Simulation summary

O diffusion along the coherent interface of Rh(111) with Ru(0001), matched at 1:1 surface cells, rotated by 0°, Ru strained by -0.6% and -0.6% / r2SCAN (remark: this method missed its lab check; an idealized interface) / solute segregation energy from the preferred site in bulk rhodium (negative for binding) -0.22 eV
intergranular diffusion of C along the Σ5 (310)[001] symmetrical tilt boundary in fcc Rh / PBEsol (remark: the same calculation in r2SCAN missed its lab check) / solute segregation energy from the preferred site in bulk rhodium (negative for binding) -0.82 eV
C migration along the N-terminated Rh(111)/TiN(111) coincidence interface, matched at 16:13 surface cells, rotated by 13.9°, TiN strained by -0.4% and -0.4% / r2SCAN (remark: this method missed its lab check; an idealized interface) / solute segregation energy from the preferred site in bulk rhodium (negative for binding) -0.13 eV